Calculated properties

the gas-phase dissociative electron attachment e⁻ + Al(iBu)3 → Al(iBu)2⁻ + iBu | ωB97M-V//ωB97X-D3(BJ) (remark: not checked against measurements) | thermochemical onset at 0 K: 2.40 eV
the gas-phase ion-pair formation e⁻ + ZrCl3I → ZrCl3⁺ + I⁻ + e⁻ | PBE0-D3(BJ)//ωB97X-D3(BJ) (remark: not checked against measurements) | thermochemical onset at 0 K: 8.26 eV
the gas-phase dissociative electron attachment e⁻ + GeMe3(SiH3) → GeMe2(SiH3)⁻ + CH3 | PBE0-D3(BJ)//ωB97X-D3(BJ) (remark: not checked against measurements) | thermochemical onset at 0 K: 1.66 eV
dipolar dissociation (DD) channel e⁻ + SbClBr → Br⁻ + [SbCl]⁺ + e⁻ (gas phase) | ωB97M-V//ωB97X-D3(BJ) (remark: not checked against measurements) | thermochemical onset at 0 K: 7.74 eV
dipolar dissociation (DD) channel e⁻ + SiF2Br2 → F⁻ + [SiFBr2]⁺ + e⁻ (gas phase) | B2GP-PLYP-D3(BJ)//ωB97X-D3(BJ) (remark: not checked against measurements) | thermochemical onset at 0 K: 11.07 eV
gas-phase dissociative ionization e⁻ + OPh → Ph + O⁺ + 2 e⁻, parent molecule: phenoxyl radical | r²SCAN-D4//ωB97X-D3(BJ) (remark: not checked against measurements) | thermochemical onset at 0 K: 19.16 eV
gas-phase DEA channel NbF5(CO) + e⁻ → NbF5⁻ + CO | r²SCAN-D4//ωB97X-D3(BJ) (remark: not checked against measurements) | thermochemical onset at 0 K: -1.20 eV
gas-phase dissociative ionization e⁻ + In(CH2tBu)Cl2 → InCl2 + CH2tBu⁺ (rearranged) + 2 e⁻ | B2GP-PLYP-D3(BJ)//ωB97X-D3(BJ) (remark: not checked against measurements) | thermochemical onset at 0 K: 9.11 eV